Simulation summary

DFT-PBEsol gives SrCuAl3 (I4mm, tetragonal) a phonon-limited resistivity at 300 K along the best direction of 10.44 μΩ cm, a ratio of the highest to the lowest resistivity by direction of 1.09, a phonon-limited resistivity at 77 K by Ziman's formula of 1.41 μΩ cm, a rise of the phonon-limited resistivity with temperature at 300 K of 0.378 % per K, a Drude lifetime of the electrons at 300 K of 14.4 fs and a plasma energy in PBEsol of 5.62 eV.
r2SCAN, at 300 K with vibrations predicts that Zr2NbAl (Cmcm) has a volume at 300 K with vibrations by r2SCAN of 19.97 Å³ per atom.
DFT-r2SCAN gives Li2InAl (Pmma, orthorhombic) a width of the hyperbolic range of photon energy of 0.00 eV, a chroma C* of 5, a lightness L* of 83, a redness a* of 1, a yellowness b* of -5 and a least plasma energy over polarisations of 2.48 eV.
a fit to the RPA's screening (on r2SCAN's bands) predicts that CsKAs (P63/mmc, hexagonal) has an inverse range of the screening of 1.08 Å⁻¹.
r2SCAN+rVV10 predicts that Hg3Te2I2 (I213, cubic) has an energy of formation of -0.29 eV per atom.
DFT-r2SCAN predicts that BaLaC4 (I41/amd) has a least plasma energy over polarisations of 3.05 eV, a ratio of the second-greatest to the greatest of the three principal plasma energies of 1, a share of sunlight that a flat surface absorbs of 55 %, a transmittance of daylight through a film 200 nm thick of 15 %, a plasmonic quality −ε1/ε2 at 555 nm of 0.00 and a reflectance at 555 nm of 7 %.
DFT-HSE06 gives RbIrTaO6 (Imm2) a calculated least direct gap of 1.41 eV.
DFT-r2SCAN gives the (100) surface of Cs2ZnPb (P42/m) a surface energy of 0.24 J/m².
DFT-r2SCAN predicts that ScIrTe3 (Pca21, orthorhombic) has a shear modulus of 30 GPa and a Young's modulus of 78 GPa.
r2SCAN+rVV10 gives Ba8AgP5 (I-4, tetragonal) a net moment of 0.00 μB per atom.
r2SCAN+rVV10 gives InZr2Te4 (P2/m, monoclinic) a density of 5.80 g/cm³, an energy above competing phases of 47 meV/atom, a cohesive energy of 4.38 eV/atom and a states at Fermi level of 0.39 per eV per atom.
r2SCAN+rVV10 predicts that Sr14Ge11N6 (Pmmn, orthorhombic) has a volume of 24.1 Å³ per atom.